compound  symmetry  theory  absorption cross section per particle volume (C_abs/V) for a small sphere immersed in water, 400 to 700 nm [μm²/μm³]  absorption cross section per particle volume (C_abs/V) for a small sphere immersed in water, 700 to 1350 nm [μm²/μm³]
Al3Pd2Ba2  C2/m  r²SCAN  24  7.4
Li4MnBr6F  F-43m  r2SCAN+U+rVV10  3.7  9.2
PtSc2Si2  Immm  r²SCAN  17  6.6
ZrHfMg3  P63mc  r²SCAN  15  3.7
Mn6Mg4CsO15  Im-3m  r2SCAN+U  5.7  19
Zn7Sr2Si  P-4m2  r²SCAN  20  5.3
Ti3GeC  Cmcm  r²SCAN  14  6.0
Ga4Au3Cu4  P1  r²SCAN  17  1.7
InCu4Y5  P4/mmm  r²SCAN  21  8.8
PtPdBa4Cl2  P2/m  r2SCAN+rVV10  13  14
InRhLi4  P21/m  r²SCAN  24  5.7
InAu2Pd8  C2/m  r²SCAN  19  4.0
Sn2ZnPdCa  I-4m2  r²SCAN  15  9.3
CoEuOS  P63mc  r²SCAN  8.2  13
GaRh  P213  r²SCAN  17  4.2
Ga5PtPdCa  Imm2  r²SCAN  16  3.9
SnNiY2  P21/m  r²SCAN  21  5.8
CuPt3Rh2  P4/mmm  r²SCAN  10  2.0
ReTaSi  Ima2  r²SCAN  8.0  3.2
B2 IrTi  -  r²SCAN  9.1  7.3
Zn5Au6Mg  Cmmm  r²SCAN  12  1.9
ZnRuFeMo  F-43m  r²SCAN  8.8  3.7
Ag2MgSr2  C2/c  r²SCAN  41  4.1
Ta3CP  Cmcm  r²SCAN  15  4.6